Calculated properties

Calculations on the RuZn2Si(10-10) surface [P6_3/mmc] (6.9-Å-thick slab) with DFT (r2SCAN) yield a mean distance to the closest neighbouring atom of 2.399 angstrom, a distance between the top and bottom atomic planes of the slab of 5.434 angstrom and a shortest interatomic distance d_min of 2.284 angstrom.